amorphous WO₃ with 4.1 OH/nm² (model of the native oxide on W), bis(ethylcyclopentadienyl)ruthenium adsorbed on a full inhibitor layer of trimethoxy(propyl)silane (bound by Si(nPr)(OMe)3 + H* → SiC5H13O2* + CH4O; 2.0 per nm²), less one molecule per cell,, surface cell area 1.46 nm² by r2SCAN+rVV10 (remark: one patch of a glass that a learned potential made) => shortest adsorbate–surface H–O distance (H of the adsorbate, O of the surface) 2.47 angstrom, z(Ru, precursor) − z(top heavy atom, undisturbed layer) -0.7 angstrom, net molecular charge in the adsorbed state (Bader partitioning) 0.14 e